DFT results

crystal, case, functional, remark, result
layered hexagonal (held flat) ZnO with Be on 25% of the cation sites, "clamped to the wurtzite phase's (0001) plane at -3% biaxial strain, one quasi-random Zn36Be12O48 cell", r2SCAN+rVV10, not checked against measurements, a-axis lattice constant 2.996 Å; c 5.649 Å
WZ AlN(0001) between (0001)-oriented ruthenium plates with no voltage across them, "8 cation planes thick, hcp Ru strained to fit the film, abrupt single-domain model, with 1/3 N removed for each outermost cation at its top interface, polarized toward the top interface, planes counted from the interface that the polarization points away from", r2SCAN+rVV10, not checked against measurements, out-of-plane polar cation–anion displacement in cation layer 1 0.52 Å; out-of-plane polar cation–anion displacement in cation layer 2 0.54 Å; out-of-plane polar cation–anion displacement in cation layer 3 0.55 Å; out-of-plane polar cation–anion displacement in cation layer 4 0.55 Å; out-of-plane polar cation–anion displacement in cation layer 5 0.55 Å; out-of-plane polar cation–anion displacement in cation layer 6 0.55 Å
"post-reactive complex for GaHF2 + SiH4 → GaH2F + SiH3F (ligand exchange, gas phase)", spin-zero state, r2SCAN-D4//ωB97X-D3(BJ), not checked against measurements, "enthalpy minus the summed enthalpies of the isolated reactants, all at 298 K -75.0 kJ mol⁻¹"
amorphous In-Ga oxide (In:Ga = 1:5), "O atom (bonded to 1 In and 2 Ga; 3.89 Å from the defect) at interstitial H (charge +1; as a hydroxyl; nearest metals Ga at 2.4 Å, Ga at 2.6 Å, Ga at 2.7 Å, In at 2.8 Å and In at 2.9 Å)", HSE06 on r2SCAN geometries, such values missed their lab check; a learned potential made the glass, NQCC C_Q for ¹⁷O 6.28 MHz